Calculated properties

With DFT (r2SCAN), we obtain for Ni₄ScSb in F4̄3m a magnetization M of 0.00 Bohr magnetons per atom. Calculations on ZnFeMn₂C in P4/mmm with DFT (r2SCAN) yield a magnetization M of 0.00 Bohr magnetons per atom. With r2SCAN+rVV10, we obtain for Np₃CeK₃S₈ in R3̄m a magnetization M of 0.00 Bohr magnetons per atom. With DFT (r2SCAN), we obtain for Fe₈NbHf₃ in R3m a magnetization M of 1.23 Bohr magnetons per atom. Calculations on NpPbTl₂Cl₈ in P2/m with r2SCAN+rVV10 yield a magnetization M of 0.25 Bohr magnetons per atom. With DFT (r2SCAN), we obtain for Cr2FePd9 in P4/mmm a magnetization M of 0.00 Bohr magnetons per atom. Calculations on MnBaN₂ in Cmce with DFT (r2SCAN) yield a magnetization M of 0.00 Bohr magnetons per atom. With r2SCAN+U, we obtain for Mn₂MgO₄ in P1 a magnetization M of 0.79 Bohr magnetons per atom. As measured, Mn2MgO4 (phase not stated) has a saturation moment per atom of 0.029 μB (4.2 K, approximate).